Calculations on Ga2In4Se5S (P3m1) (uniaxially strained by -1.2% along [1-100]) with HSE06+D3 (remark: doubtful: the cell may not be fully relaxed) yield a hole mass (harmonic mean over directions) of 0.333 m_e, an energy relative to the unstrained cell of 1.248 meV/atom and a uniaxial stress, positive in tension of -1.059 GPa. With vdW-DF, we obtain for the tin sulfide SnS2 (R-3m) (+1.5% biaxial (10-10) strain at constant perpendicular cell length) (remark: doubtful) a hole mass (harmonic mean over directions) of 1.232 m_e. With r2SCAN+D3(BJ), we obtain for C12H4F4Cl2Se2 (P-1) (remark: doubtful) a hole mass (harmonic mean over directions) of 1.034 m_e. Calculations on β-Li3TaO4 (C2/c) (-3% uniaxial strain along [100], other dimensions held) with DFT-r2SCAN (remark: doubtful) yield a hole mass (harmonic mean over directions) of 1.827 m_e.